Q: What does GGA-PBEsol give for Mn_4 cluster on monolayer MoTe2 (lowest-energy geometry found, no chemical reaction with the support) (remark: the same calculation in r2SCAN+rVV10 missed its lab check; rests on an intact structure that is metastable against reacting with the surface)?
A: The Eb = (E_slab + n E_atom − E_cluster/slab)/n is 2.07 eV.